Simulation summary

Formula; Symmetry; Case; Theory; Result; lab value
hexagonal barium titanate; #194; Ti-site Ni (site 2 of 2), 1 of 6 replaced; DFT (PBE); "cell parameter a 5.737 Å; lattice constant c 13.95 Å; mean dopant-site bond length (CN = 6) 1.962 Å; change in cell volume per atom -1.571 %"; -
Ag8SnSe6; Pmn21; Cd substituting for Ag (site 3 of 5), 1 in 16; DFT (PBE); "cell parameter a 7.997 Å; lattice parameter b 7.949 Å; lattice constant c 11.43 Å; mean dopant-site bond length (CN = 2) 2.696 Å; change in cell volume per atom 0.713 %"; -
zinc blende ZnS; -; -; DFT (PBEsol); "cell parameter a 5.358 Å; calculated density 4.208 g/cm^3; mean nearest-neighbor separation 2.320 Å; average distance from Zn to its 4 nearest neighbors 2.320 Å"; a = 5.42 Å (β), density = 4.079 g/cm³ (cubic, single crystal, 302 K)
ZnSiSb2; #160; Zn-site Ga, 1 of 7 replaced; PBE+D3(BJ); "cell parameter a 4.301 Å; lattice constant c 20.68 Å; mean dopant-site bond length (CN = 4) 2.630 Å; change in cell volume per atom 0.636 %"; -